Computed values

| crystal | symmetry | theory | result |
|---|---|---|---|
| LiMgGa intermetallic | #129 | r2SCAN | width of the photon-energy range with indefinite permittivity 0.00 eV; CIELAB chroma 7; L* value 84; a* (+ red, − green) -3; color coordinate b* -7; minimum plasma frequency over polarization directions 4.39 eV |
| K$_6$O (potassium oxide) | #139 | r2SCAN | width of the photon-energy range with indefinite permittivity 0.00 eV; CIELAB chroma 18; L* value 83; a* (+ red, − green) 2; color coordinate b* 18; minimum plasma frequency over polarization directions 2.55 eV |
| delta′-Ti$_2$N | - | r2SCAN | width of the photon-energy range with indefinite permittivity 0.00 eV; CIELAB chroma 1; L* value 78; a* (+ red, − green) 0.00; color coordinate b* 1; minimum plasma frequency over polarization directions 2.72 eV |
| Li$_2$Cu$_5$Zn$_5$ intermetallic | #25 | r2SCAN | width of the photon-energy range with indefinite permittivity 0.00 eV; CIELAB chroma 31; L* value 92; a* (+ red, − green) -3; color coordinate b* 31; minimum plasma frequency over polarization directions 7.76 eV |
| GaHf$_3$N$_2$ (gallium hafnium nitride) | #194 | r2SCAN+rVV10 | width of the photon-energy range with indefinite permittivity 0.00 eV; CIELAB chroma 6; L* value 83; a* (+ red, − green) -4; color coordinate b* 4; minimum plasma frequency over polarization directions 3.00 eV |
| Zr$_2$CN | #227 | r2SCAN | width of the photon-energy range with indefinite permittivity 0.00 eV; CIELAB chroma 24; L* value 52; a* (+ red, − green) 24; color coordinate b* -4; minimum plasma frequency over polarization directions 6.27 eV |
| Mg$_2$Ga$_4$Sn intermetallic | #139 | r2SCAN | width of the photon-energy range with indefinite permittivity 0.00 eV; CIELAB chroma 3; L* value 87; a* (+ red, − green) 0.00; color coordinate b* -3; minimum plasma frequency over polarization directions 2.99 eV |
| Ti2CN | R-3m | r2SCAN | width of the photon-energy range with indefinite permittivity 0.00 eV; CIELAB chroma 8; L* value 61; a* (+ red, − green) 1; color coordinate b* -8; minimum plasma frequency over polarization directions 6.14 eV |
| AgPd$_2$Al$_5$O$_{10}$H$_2$ | #166 | r2SCAN | width of the photon-energy range with indefinite permittivity 0.66 eV; CIELAB chroma 2; L* value 42; color coordinate b* -2; minimum plasma frequency over polarization directions 0.00 eV; solar absorptance of a flat surface 76 % |
| YGe$_2$ (yttrium germanide) | #63 | r2SCAN | width of the photon-energy range with indefinite permittivity 0.00 eV; CIELAB chroma 5; L* value 75; a* (+ red, − green) 4; color coordinate b* 3; minimum plasma frequency over polarization directions 2.83 eV |
| Sc$_8$N$_7$ (scandium nitride) | #225 | r2SCAN | width of the photon-energy range with indefinite permittivity 0.00 eV; CIELAB chroma 11; L* value 55; a* (+ red, − green) -9; color coordinate b* -5; minimum plasma frequency over polarization directions 2.86 eV |
| Ge$_3$NbN$_5$ | #164 | r2SCAN | width of the photon-energy range with indefinite permittivity 0.00 eV; CIELAB chroma 5; L* value 58; a* (+ red, − green) 1; color coordinate b* 5; solar absorptance of a flat surface 77 % |
| Ca$_2$Zn$_{17}$ intermetallic | #166 | r2SCAN | width of the photon-energy range with indefinite permittivity 0.00 eV; CIELAB chroma 3; L* value 86; a* (+ red, − green) -2; color coordinate b* -2; minimum plasma frequency over polarization directions 4.89 eV |
| Mg2Au | P6222 | r2SCAN | width of the photon-energy range with indefinite permittivity 0.00 eV; CIELAB chroma 2; L* value 93; a* (+ red, − green) -1; color coordinate b* 2; minimum plasma frequency over polarization directions 5.79 eV |
| CaNd$_3$Sc$_4$Te$_8$ (calcium neodymium scandium telluride) | #166 | r2SCAN | width of the photon-energy range with indefinite permittivity 0.00 eV; CIELAB chroma 30; L* value 42; a* (+ red, − green) 23; color coordinate b* -18; minimum plasma frequency over polarization directions 3.82 eV |
| ThTe (thorium telluride) | #225 | r2SCAN+rVV10 | width of the photon-energy range with indefinite permittivity 0.00 eV; CIELAB chroma 17; L* value 69; a* (+ red, − green) 16; color coordinate b* 6; minimum plasma frequency over polarization directions 5.30 eV |
| YMnC2 | Cmcm | r2SCAN | width of the photon-energy range with indefinite permittivity 0.00 eV; CIELAB chroma 5; L* value 74; a* (+ red, − green) -3; color coordinate b* 4; minimum plasma frequency over polarization directions 2.19 eV |
| ZnIn$_{22}$SnO$_{32}$ (zinc indium tin oxide) | #160 | r2SCAN+rVV10 | width of the photon-energy range with indefinite permittivity 0.00 eV; CIELAB chroma 14; L* value 34; a* (+ red, − green) 13; color coordinate b* 5; minimum plasma frequency over polarization directions 2.10 eV |
| Zr$_5$Al$_4$ intermetallic | #193 | r2SCAN | width of the photon-energy range with indefinite permittivity 0.00 eV; CIELAB chroma 5; L* value 77; a* (+ red, − green) 1; color coordinate b* 5; minimum plasma frequency over polarization directions 2.19 eV |
| Y8AuP3S4 | R-3m | r2SCAN | width of the photon-energy range with indefinite permittivity 0.00 eV; CIELAB chroma 6; L* value 57; a* (+ red, − green) 4; color coordinate b* -5; minimum plasma frequency over polarization directions 2.24 eV |
| Ti2Nb3W5Si8N22 | P-6m2 | r2SCAN | width of the photon-energy range with indefinite permittivity 0.00 eV; CIELAB chroma 8; L* value 58; a* (+ red, − green) 6; color coordinate b* 5; minimum plasma frequency over polarization directions 0.01 eV |
| Sr$_2$Pt$_7$AlAs$_3$ (strontium platinum aluminum arsenide) | #119 | r2SCAN | width of the photon-energy range with indefinite permittivity 0.00 eV; CIELAB chroma 6; L* value 77; a* (+ red, − green) 0.00; color coordinate b* 6; minimum plasma frequency over polarization directions 1.29 eV |
| Ag$_2$Sn$_2$Te$_3$ (silver tin telluride) | #14 | r2SCAN+rVV10 | width of the photon-energy range with indefinite permittivity 0.00 eV; CIELAB chroma 2; L* value 76; a* (+ red, − green) 2; color coordinate b* -1; solar absorptance of a flat surface 49 % |
| Ti3Ta2N4 | P-3m1 | r2SCAN | width of the photon-energy range with indefinite permittivity 0.00 eV; CIELAB chroma 12; L* value 77; a* (+ red, − green) 4; color coordinate b* 11; minimum plasma frequency over polarization directions 5.13 eV |